Calculated properties

Compound & Space group & System & Method & Remark & Result & experiment \\
\hline
ordered Cd0.75Zn0.25S & P-43m & at 1.5 GPa & DFT (LDA) & - & volume 22.1 Å³ per atom & - \\
Cd3SSeTe & P3m1 & - & DFT-HSE06 & - & calculated smallest direct gap 0.558 eV & - \\
Hg2Cd2S3Se & P3m1 & - & DFT-PBE & - & density 6.054 g/cm³; mean distance to the nearest neighbour 2.594 Å; lattice constant a 4.267 Å; lattice constant c 27.88 Å; mean distance from the Cd site to its 4 nearest neighbours 2.605 Å & - \\
ScMo2Cr & P2/m & (100)-plane biaxial strain: -1% & DFT-PBEsol & - & density of states within about 0.2 eV of the Fermi level 1.069 states/eV per atom; mean Fermi velocity 3.502 10⁵ m/s; energy relative to the unstrained cell 2.386 meV/atom; mean in-plane stress, positive in tension -2.425 GPa & - \\
CoSi & P63/mmc & - & DFT (LDA) & doubtful: it includes the strain energy of another functional's geometry & energy relative to the P213 structure 804.1 meV/atom & - \\
Al3B5N8 & Imm2 & - & PBE+D3(BJ) & - & mean electron mass 0.58 electron masses & - \\
CuMo3 & R-3m & cell parameters taken from CuAl3 & DFT-PBE & - & mean distance to the nearest neighbour 2.713 Å; mean distance from the Mo site to its 12 nearest neighbours 2.789 Å & - \\
1T-NiTe2 & P-3m1 & -3% uniaxial strain along [0001], other dimensions held & PBE+D3(BJ) & - & lowest optical phonon at the zone centre (negative if imaginary) 90.73 cm⁻¹ & - \\
ordered Sr0.5Ca0.5RuO3 & Imm2 & -1% [100] uniaxial strain & WC & - & density of states within about 0.2 eV of the Fermi level 0.519 states/eV per atom; spin polarisation near the Fermi level -29.31 %; largest spin moment on one atom 1.212 μB & - \\
CaAl2HfO6 & I-42m & - & DFT-PBEsol & - & calculated band gap 3.09 eV & - \\
Bi2O3 & R-3c & cell parameters taken from Tl2O3 & WC & - & calculated band gap 1.60 eV & unstrained Bi2O3 (α, monoclinic, P21/c): band gap = 2.8 eV \\
WPCl & - & isolated sheet, +1% in-plane biaxial strain & PET-OMAD-S (machine-learned potential) & without LO-TO splitting & top optical phonon 382 cm⁻¹ & - \\
Sc5In2N7 & R-3m & - & PET-OMat-S (machine-learned potential) & - & shear modulus (Hill average) 125.1 GPa; Young's modulus (Hill average) 306.4 GPa; elastic constant C11 370.7 GPa; elastic constant C12 100.2 GPa; elastic constant C13 88.16 GPa; elastic constant C33 376.1 GPa & - \\
ordered Mg0.5Cd0.5SnSe2 & Cmmm & - & PBE+D3(BJ) & - & density of states within about 0.2 eV of the Fermi level 0.145 states/eV per atom & - \\
Ta2NbGe3Si3 & C2 & +1.5% [100] uniaxial strain & PET-OMat-S (machine-learned potential) & - & volume 15.7 Å³ per atom & - \\
Au3NbS2Te2 & Cmm2 & - & DFT-PBEsol & - & density 8.283 g/cm³; mean distance to the nearest neighbour 2.452 Å; lattice constant b 8.713 Å; lattice constant c 5.890 Å & - \\
zincblende ZnS & F-43m & (001)-plane biaxial strain: -1% & HSE06@PBE & - & calculated smallest direct gap 3.413 eV & unstrained ZnS (sphalerite, F-43m): band gap = 3.54 eV (298 K) \\
TaNb2C3 & P2/m & cell parameters taken from TaNb2N3 & DFT-r2SCAN & - & mean distance to the nearest neighbour 2.198 Å; mean distance from the C site to its 6 nearest neighbours 2.205 Å & - \\
MgSnSb2 & R3m & - & DFT (LDA) & doubtful & density of states within about 0.2 eV of the Fermi level 0.185 states/eV per atom & - \\
Hf3TiO8 & Amm2 & on the lattice of Hf3ZrO8 & HSEsol & - & calculated band gap 4.09 eV & - \\
InSbSe2Te & R3m & - & optB88-vdW & - & lowest optical phonon at the zone centre (negative if imaginary) 38.83 cm⁻¹ & - \\
ordered CdHf0.5Zr0.5O3 & Fm-3m & - & DFT-PBE & - & lowest optical phonon at the zone centre (negative if imaginary) -297.5 cm⁻¹ & - \\
SiCN2H5BrCl2 & Pmm2 & - & HSE06@PBE & - & calculated band gap 1.91 eV & - \\
HfPt3Si4 & Pm & +1.6% uniaxial strain along [100] & DFT-r2SCAN & - & lattice constant a 5.755 Å; lattice constant b 3.617 Å; lattice constant c 6.191 Å; density 11.29 g/cm³; mean distance to the nearest neighbour 2.470 Å; shortest distance from Si to its first shell of neighbours 2.416 Å & - \\